First-principles data

At the r²SCAN level, Zn₃CdMg₂O₆ (space group Cm) (remark: without LO-TO splitting) shows a highest phonon wavenumber at q = 0 (without LO–TO splitting) of 594 cm⁻¹.